Computed values

Task: estimate the DD-RSH-CAM with spin-orbit coupling result for Bi3NbO7 (space group P-1, triclinic).
Answer: calculated difference between the lowest direct and fundamental band gaps (E_dir − Eg) in DD-RSH-CAM 0.12 eV

Task: estimate the DD-RSH-CAM with spin-orbit coupling result for Al2CaSe4 (space group Cccm, orthorhombic).
Answer: calculated difference between the lowest direct and fundamental band gaps (E_dir − Eg) in DD-RSH-CAM 0.17 eV

Q: What does DD-RSH-CAM with spin-orbit coupling give for chalcopyrite AlCuTe2?
A: The calculated difference between the lowest direct and fundamental band gaps (E_dir − Eg) in DD-RSH-CAM is 0.04 eV.

Task: estimate the DD-RSH-CAM result for HO8V3 (space group P2_1/m, monoclinic).
Answer: calculated difference between the lowest direct and fundamental band gaps (E_dir − Eg) in DD-RSH-CAM 0.21 eV

Task: estimate the DD-RSH-CAM result for Ca2NdO6Ta (space group P2_1, monoclinic) (remark: 4f levels left out).
Answer: calculated difference between the lowest direct and fundamental band gaps (E_dir − Eg) in DD-RSH-CAM 0.02 eV

Q: What does DD-RSH-CAM with spin-orbit coupling give for Mg2STe (space group R3m, rhombohedral)?
A: The calculated difference between the lowest direct and fundamental band gaps (E_dir − Eg) in DD-RSH-CAM is 0.00 eV.

Task: estimate the DD-RSH-CAM with spin-orbit coupling result for sulvanite-type Cu3Te4V.
Answer: calculated difference between the lowest direct and fundamental band gaps (E_dir − Eg) in DD-RSH-CAM 0.28 eV

Q: What does DD-RSH-CAM with spin-orbit coupling give for La3Ga3Al2SnO14 (space group P321)?
A: The calculated difference between the lowest direct and fundamental band gaps (E_dir − Eg) in DD-RSH-CAM is 0.18 eV.